Computed values

Q: What does LDA give for chromium selenide bromide (#12)?
A: The magnetic moment is 1.00 μB/atom.

Task: estimate the PBEsol result for beta-silicon nitride (-1.6% strain applied along the [0001] axis).
Answer: lattice parameter a 7.650 Å, c 2.864 Å, density 3.210 g/cm^3, average nearest-neighbour interatomic distance 1.730 Å, shortest N nearest-neighbour distance 1.729 Å and maximum distance from N to its first-shell neighbors 1.740 Å
When unstrained Si3N4 (β, P63/m) is measured, a = 7.608, c = 2.91 Å and the density is 3.192 g/cm³ (single crystal, flotation).